Compound & Space group & Theory & ΔE$_{f}$ [eV per atom] & lab value \\
\hline
Ba$_{3}$Ni$_{2}$O$_{6}$ & #139 & r2SCAN meta-GGA & -2.0 & - \\
NbNi & Cmcm & r2SCAN meta-GGA & -0.1 & NbNi (phase not stated): formation enthalpy -45.2 kJ/mol \\
Rb$_{6}$Au$_{2}$Se & #166 & r2SCAN+rVV10 & -0.5 & - \\
La$_{2}$MgMnO$_{6}$ & #148 & HSE06 hybrid DFT & -3.0 & - \\
MnN & #216 & r2SCAN+rVV10 & -0.5 & - \\
Rb2AgNbSe4 & Fddd & r2SCAN+rVV10 & -1.1 & - \\
CoSn & #198 & DFT (PBEsol) & 0.0 & CoSn (P6/mmm): formation enthalpy -7 kcal/mol (298 K) \\
BaSr$_{4}$O$_{5}$ & #166 & r2SCAN+U & -3.0 & - \\
anti-Ruddlesden-Popper Ba$_{4}$Sb$_{2}$O & #139 & r2SCAN+rVV10 & -1.8 & - \\
infinite-layer CaCuO$_{2}$ & - & r2SCAN meta-GGA & -2.0 & - \\
Y$_{4}$RuGa$_{12}$ & #229 & r2SCAN meta-GGA & -0.6 & - \\
Ba$_{5}$As$_{2}$O$_{2}$ & #46 & r2SCAN+rVV10 & -2.0 & - \\
Ca$_{2}$Al$_{3}$Si & #191 & r2SCAN meta-GGA & -0.4 & - \\
Sb$_{2}$(SO$_{3}$)$_{2}$(SO$_{4}$) & #15 & HSEsol & -1.3 & - \\
Y$_{6}$Co$_{2}$Ga & #71 & r2SCAN meta-GGA & -0.2 & - \\
Al$_{2}$VS$_{4}$ & #164 & r2SCAN+rVV10 & -1.3 & - \\